DFT results

crystal & symmetry & case & method & remark & m_e* [m0] & experiment \\
\hline
MgPb₃O₄ & I4mm & - & GGA-PBE & - & 0.49 & - \\
Sc3B5N8 & C2 & on the lattice of Al3B5N8 & BLYP & - & 0.97 & - \\
Ba2TiSnO6 & Pmm2 & -0.5% biaxial strain in the (010) plane & GGA-PBEsol & - & 0.36 & - \\
Pb₂HfTiO₆ & I4/m & - & GGA-PBE & doubtful & 0.87 & - \\
Ag₃PbP₇ & P2₁/m & - & GGA-PBEsol & doubtful: the gap is so narrow that the bands may be inverted & 0.35 & - \\
LaYSc₂O₆ & Cm & uniaxial strain ε = +2.25% along [100] & GGA-PBEsol & - & 1.45 & - \\
TiS₂ & Pca2₁ & - & LDA & doubtful: the gap is so narrow that the bands may be inverted & 1.06 & TiS2 (C6, P-3m1): electron mass = 1.5 m_e (single crystal, 9e+20 carriers per cm³, 298 K, n-type, Ti-rich) \\
ZrTiN2O & Cc & -3% biaxial strain in the (001) plane & LDA & - & 1.08 & - \\
BaPbTiSnO₆ & Aem2 & - & LAK & doubtful & 2.15 & - \\
NaCuCdTe₂ & P4̄m2 & - & SCAN & - & 0.08 & - \\
Li₅SbO₅ & C2/m & uniaxial strain ε = +3% along [001] & GGA-PBE & - & 0.52 & - \\
B₂PN & P4̄m2 & - & GGA-PBE & - & 0.29 & - \\
CaSrTi2O6 & Amm2 & -3% biaxial strain in the (001) plane & r2SCAN+D3(BJ)-ATM & - & 0.63 & - \\
Ge₂Sc₂Se₂Te₃ & Cm & - & GGA-PBEsol & - & 0.61 & - \\
ScInN₂ & C2/m & (001) plane strained biaxially by -2.25%, remaining dimensions unchanged & GGA-PBEsol & - & 0.43 & - \\
Sr₂TiSnO₆ & I4/m & - & r²SCAN & - & 0.61 & - \\
HfGe₂Si₃N₈ & Pm & (100) in-plane biaxial strain of +1.6% & GGA-PBEsol & - & 0.41 & - \\
ScPb2SbO6 & Imm2 & -0.8% biaxial strain in the (100) plane & AM05 & - & 0.36 & - \\
Ba₂ZrTiO₆ & P4/mmm & (001) in-plane biaxial strain of -3% & GGA-PBEsol & doubtful & 0.62 & - \\
ScGa₂AlO₆ & R3 & (0001) plane strained biaxially by -2.25%, remaining dimensions unchanged & LDA & - & 0.43 & - \\
YIn4N5 & I4/m & - & GGA-PBEsol & - & 0.11 & - \\
high quartz (SiO₂) & - & uniaxial strain ε = -1% along [0001] & GGA-PBEsol & - & 0.52 & SiO2 (amorphous): electron mass = 0.5 m_e (film, tunnelling effective mass, thermally grown thin oxide, Fowler-Nordheim tunnelling) \\
cubic perovskite CsCdF₃ & Pm3̄m & (111) in-plane biaxial strain of +3% & r²SCAN & - & 0.42 & - \\
SnSi4C5 & R3m & - & GFN1-xTB (tight binding) & - & 0.66 & - \\
YSc₂AlN₄ & I4/mmm & - & GGA-PBEsol & doubtful: the gap is so narrow that the bands may be inverted & 0.22 & - \\
TaNbV₂O₁₀ & Pm & - & LDA & - & 0.96 & - \\
Sr₂ScNbO₆ & P4/mmm & - & GGA-PBE & doubtful & 0.42 & - \\
Ge₄SSe₂Te & Pm & - & rev-vdW-DF2 & - & 0.27 & - \\
SnCdO₂ & Aem2 & keeping the SnGeO₂ lattice & GLLB-SC & - & 0.74 & - \\
CsRbIn₂BrCl₅ & Imm2 & - & GGA-PBEsol & - & 0.28 & - \\
HfSnTi₂O₈ & P2 & - & LDA & doubtful & 1.29 & - \\
cubic LaAlO3 & Pm-3m & +1.6% biaxial strain in the (001) plane, other dimensions held & r2SCAN+D4 & - & 0.55 & - \\